crystal  space group  system  functional  remark  result
Sn$_{4}$ZrS$_{4}$Se$_{6}$  P3m1, trigonal  -  r²SCAN+D3(BJ)  -  conduction-band effective mass 0.51 m0
NiCo$_{3}$Zr$_{4}$Si$_{4}$  I$\bar{4}$2m, tetragonal  +1% biaxial strain in the (001) plane  GGA-PBEsol  doubtful: the smearing may have much effect on the result  total magnetic moment per atom 0.2 Bohr magnetons per atom
PbSi8C  R3m  -  r²SCAN  -  E$_{f}$ 0.4 eV per atom
Sn$_{2}$Ni$_{2}$SrBa  Cm, monoclinic  -0.75% biaxial strain in the (001) plane  r²SCAN  -  density of electronic states g(E) within roughly 0.2 eV on either side of the Fermi level 0.547 states/eV per atom; strain-induced change in total energy 0.764 meV per atom; average in-plane stress (σ$_{xx}$ + σ$_{yy}$)/2 (tensile > 0) -0.589 GPa
CdPdMnTi  Pmmm, orthorhombic  -  MS0  doubtful  total magnetic moment per atom 0.4 Bohr magnetons per atom
Sn3Si2  R-3m  +1% biaxial strain in the (0001) plane  r²SCAN  -  theoretical energy gap 0.0 eV
CrGaF6  R-3  -  GGA-PBEsol  -  E$_{f}$ -2.6 eV per atom
Zn$_{4}$Sn$_{4}$Te$_{3}$Se$_{5}$  Cm, monoclinic  -  MACE-MPA-0 (machine-learned potential)  doubtful: it includes the strain energy of another functional's geometry  E$_{f}$ -0.4 eV per atom